Computed values

[r²SCAN] Ag at the Σ11 (113)[1-10] symmetric tilt grain boundary in fcc Cu, 1.18 solute atoms per nm² (remark: this method missed its lab check): segregation energy at the most favorable segregation site, referenced to the lowest-energy bulk Cu site (negative means segregation is favorable) = -0.25 eV